Calculated properties

Within ωB97M-V//ωB97X-D3(BJ), the gas-phase dissociative electron attachment e⁻ + CoCp(C2Me2) → CoCp⁻ + MeC≡CMe (C2Me2: 2-butyne) (remark: not checked against measurements; a ground state's spin is unsure; a structure keeps a stray imaginary mode) is found to have a thermochemical onset at 0 K of 1.25 eV.

the gas-phase dissociative ionization e⁻ + PH2(NMe2) → PH2 + NMe2⁺ (rearranged) + 2 e⁻ was studied in PBE0-D3(BJ)//ωB97X-D3(BJ) (remark: not checked against measurements), where its thermochemical onset at 0 K equals 8.55 eV.